DFT-LDA predicts that MgZnGe2O6 [R3] has a calculated E_gap of 3.16 eV.

HSE06@PBE predicts that YTlBr4 [Cmmm] ([001] axis strained uniaxially by +2.25%) has a calculated E_gap of 4.04 eV.